At the r2SCAN meta-GGA level, the (11-20) surface of CsAuF6 [R-3m] (4.0 Å film) shows a VBM depth below vacuum of 9.0 eV.

According to DFT (PBEsol), a film, in (001) orientation, of ZrMgN2 (about 11 Å thick ({11-20} on the underlying hexagonal axes), with Cd for the outermost Mg) has a VBM depth below vacuum of 4.0 eV.

According to DFT (PBEsol), a (1 0 0) slab of MgCaSb [I4/mmm, #139] (4.4 Å film) has a VBM depth below vacuum of 3.5 eV.

At the PBEsol+D3 level, a (0 1 0) slab of Bi4S5Se [C2/m, #12] (8.1 Å film) shows a VBM depth below vacuum of 5.2 eV.

According to DFT (PBEsol), a (11-20) slab of BiLi2RbCl6 [R-3, #148] (9.9 Å film) (remark: doubtful: the cell's symmetry or starting geometry may have kept it from a lower structure) has a VBM depth below vacuum of 7.0 eV.

According to MVS, a (0 0 1) slab of trirutile-type Bi2MgO6 (19.6 Å film) has a VBM depth below vacuum of 7.0 eV.

According to HSE06 hybrid DFT, the (010) surface of InGaAl3Sb5 [Imm2] (4.4 Å film) has a VBM depth below vacuum of 5.3 eV.

According to r2SCAN meta-GGA, a (11-20) slab of PdLaAs [P6_3/mmc, #194] (8.7 Å film) has a VBM depth below vacuum of 3.5 eV.

At the r2SCAN+rVV10 level, a (1 0 0) slab of CuYSTe [P2_1/c, #14] (12.4 Å film) shows a VBM depth below vacuum of 4.4 eV.

At the DFT (PBEsol) level, a sheet of SnAs shows a VBM depth below vacuum of 5.4 eV.

At the DFT (PBEsol) level, a (0 1 0) slab of SnPbS2 [C2/m, #12] (16.4 Å film) (remark: doubtful: the cells may differ in a second way, such as a distortion that only some of them made, so their differences needn't come from the stated change) shows a VBM depth below vacuum of 4.3 eV.

At the HSE12s level, a (0 1 0) slab of HgPdTl2Cl6 [C2/m, #12] (10.2 Å film) shows a VBM depth below vacuum of 7.5 eV.

According to rev-vdW-DF2, a (1 1 0) slab of Ca3BaGe2 [Pmc2_1, #26] (13.0 Å film) has a VBM depth below vacuum of 2.6 eV.

According to PBEsol+SOC, the (100) surface of Sr2FeMoO6 [I4/m] (5.5 Å film) has a VBM depth below vacuum of 3.0 eV.

According to DFT (PBEsol), the (111) surface of Mg2C [Fm-3m] (18.8 Å film) has a VBM depth below vacuum of 3.0 eV.

According to HSEsol, a (10-10) slab of SrBa2S3 [P-3m1, #164] (15.2 Å film) has a VBM depth below vacuum of 4.2 eV.